First-principles data

Crystal, System, Functional, Remark, Change in the same atom's Hf 4f binding energy on introducing the defect [eV], "Initial-state part of the defect-induced Hf 4f BE shift (same atom, with vs. without the defect) [eV]", Final-state term of ΔE_B(Hf 4f) relative to the same atom in the defect-free model [eV]
amorphous HfO2 film with TiN(001) top and bottom electrodes, "Hf atom (bonded to 1 H at 1.99 Å, 5 O at 2.07 to 2.31 Å and 1 N at 2.34 Å; bonded to the added H; 2.4 Å into the amorphous HfO2 from the electrode's outer plane) at interstitial H (1.6 Å into the amorphous HfO2 from the electrode's outer plane) in a stack", PBEsol ΔSCF on r2SCAN geometries, "atoms' shifts narrowly missed their lab check; one small model of the interface; the stack has a lower, rebuilt form; includes a wider rearrangement of the stack; atoms move off their sites; without the defect, a final state screened by an electron from the metal, up to 1 eV under the poorly screened one; a final state screened by an electron from the metal, up to 1 eV under the poorly screened one; the frozen core made Hf's shifts 21% too large in test molecules", 0.44, 0.42, 0.02